DFT results

Compound  Symmetry  System  Theory  Remark  Lowest diagonal component of the elastic dipole tensor in its principal axes, for charge state -1 and a Fermi level at the valence band edge (positive if it swells the crystal) [eV]  Elastic dipole tensor, middle principal component, q = -1, E_F at VBM, positive if the defect expands the lattice [eV]  Largest principal value of the elastic dipole tensor in charge state -1 with the Fermi level at the VBM (positive for lattice expansion) [eV]
β-silicon nitride  P6_3/m  Rh_i, charge-state-specific ground-state geometry  DFT-r2SCAN  not checked against measurements  -0.4  1.8  13.5